Ta8SiC3 (space group P-3m1) / r2SCAN+SOC / density of states within about 0.4 eV of the Fermi level: 0.297 states/eV per atom / energy of mixing from Ta2C and Ta2Si in the P-3m1 structure: 153.7 meV/atom
Mg2Hf3Cu (space group P4/mmm) / MACE-MPA-0 (machine-learned potential) / elastic constant C44: 67.24 GPa / Poisson's ratio (Hill average): 0.296 / longitudinal speed of sound in a polycrystal: 3.729 km/s / transverse speed of sound in a polycrystal: 2.006 km/s / elastic Debye temperature: 244.4 K
FeBi2 (space group I4/mcm) / HISS (remark: doubtful) / lowest optical phonon at the zone centre (negative if imaginary): -101.1 cm⁻¹
HfZr2C3 (space group P3m1), +1.6% biaxial strain in the (0001) plane, other dimensions held / SevenNet-l3i5 (machine-learned potential) / energy relative to the unstrained cell: 8.576 meV/atom / mean in-plane stress, positive in tension: 5.105 GPa
In2Al3N5 (space group I-4m2) / HSE06 / calculated smallest direct gap: 2.251 eV
OsGa (space group Pm-3m) / HISS / calculated band gap: 0.00 eV
Ba2AuIn3 (space group Cm), (001) biaxial strain, ε = -1.5% / CHGNet 0.3.0 (machine-learned potential) / energy relative to the unstrained cell: 0.912 meV/atom / mean in-plane stress, positive in tension: -0.307 GPa
ZrTiV2S8 (space group C2/m) / rVV10 / energy of formation: -1.23 eV/atom
Ca4BaTe5 (space group I4/mmm), on the lattice of Ca4PbTe5 / r2SCAN / lowest optical phonon at the zone centre (negative if imaginary): 32.13 cm⁻¹ / mean electronic relative permittivity: 5.991 / long-wavelength refractive index (mean over directions): 2.448
Ga5B2As4Sb3 (space group R3m) / SevenNet-l3i5 (machine-learned potential) / energy of formation: 0.02 eV/atom
MnCo2Ge (space group Fm-3m), uniaxial [111] strain of -0.8% / PBEsol+DMFT / largest lasting moment of a d shell in the paramagnet: 3.392 μB / largest instantaneous moment of a d shell: 3.574 μB
Y2Sc2AlN5 (space group R3m) / rev-vdW-DF2 (remark: doubtful: it includes the strain energy of another functional's geometry) / energy of formation: -1.79 eV/atom
InAl3As2Sb2 (space group R3m), using the InAl3P2Sb2 cell parameters / HSE06 / lowest optical phonon at the zone centre (negative if imaginary): 38.35 cm⁻¹
MgYZn2In (space group F222) / r2SCAN+SOC / density of states within about 0.4 eV of the Fermi level: 0.431 states/eV per atom
BaAg2SnS2Te2 (space group C2) / r2SCAN / energy of formation: -0.77 eV/atom
Ba3Mg2Cu2Bi4 (space group P-3m1) / PET-MAD-S 1.6 (machine-learned potential) / bulk modulus: 39 GPa
Au3In2GaO6 (space group C2/m) / PBEsol / density of states within about 0.4 eV of the Fermi level: 0.165 states/eV per atom / shear modulus (Hill average): 41.81 GPa / Young's modulus (Hill average): 114.5 GPa / Poisson's ratio (Hill average): 0.369 / longitudinal speed of sound in a polycrystal: 4.495 km/s / transverse speed of sound in a polycrystal: 2.046 km/s
Zn3S2Te (space group I-4m2), (001) biaxial strain, ε = +2.4% / HSE06 / calculated smallest direct gap: 2.191 eV / energy relative to the unstrained cell: 6.016 meV/atom / mean in-plane stress, positive in tension: 1.825 GPa
KRbLaBiSe4 (space group P2/m) / HSE06 (remark: doubtful: it includes the strain energy of another functional's geometry) / energy of mixing from Rb2LaBiSe4 and K2LaBiSe4 in the P2/m structure: 5.646 meV/atom
Hf2Pb (space group I4/mcm) / HSE06 / volume: 23.1 Å³/atom
TaSiP (space group P4/nmm), using the TaSiAs cell parameters / r2SCAN+SOC / density of states within about 0.2 eV of the Fermi level: 0.241 states/eV per atom
In3Ga2P4Sb (space group Cm) / PBEsol / volume: 24.8 Å³/atom
Pt3CuAl2 (space group P3m1), (0001) biaxial strain, ε = +2.4% / PBEsol / density of states within about 0.2 eV of the Fermi level: 0.501 states/eV per atom / energy relative to the unstrained cell: 13.45 meV/atom / mean in-plane stress, positive in tension: 5.937 GPa
Pb4Cd2Se5Te (space group P-3m1), biaxially strained by +1.5% in the (0001) plane, cell otherwise fixed / HSE06 (remark: without LO-TO splitting) / top optical phonon: 149 cm-1
Mg2SeTe (space group P3m1) / r2SCAN (remark: without LO-TO splitting) / top optical phonon: 296 cm-1
MoPt2 (space group Immm), (100) biaxial strain, ε = -1.6% / r2SCAN / density of states within about 0.2 eV of the Fermi level: 0.594 states/eV per atom / mean Fermi velocity: 5.413 10⁵ m/s / energy relative to the unstrained cell: 13.75 meV/atom / mean in-plane stress, positive in tension: -9.222 GPa
PdPt2Bi2 (space group R-3m), (0001) biaxial strain, ε = +2% / OFR2 / volume: 21.3 Å³/atom
In4Al2P3Sb3 (space group P3m1) / PBEsol / energy of formation: -0.14 eV/atom
Ca3As2 (space group P-3m1) / LDA / calculated smallest direct gap: 1.161 eV
Ge2SSe3 (space group P-3m1) / r2SCAN (remark: doubtful: it includes the strain energy of another functional's geometry) / energy of formation: -0.18 eV/atom
InGa2Al3Sb6 (space group P3m1), -2% biaxial strain in the (11-20) plane / HSE06 / calculated band gap: 0.72 eV
Sn3Hg2PbS6 (space group P-31m) / LDA (VWN) / density of states within about 0.4 eV of the Fermi level: 0.270 states/eV per atom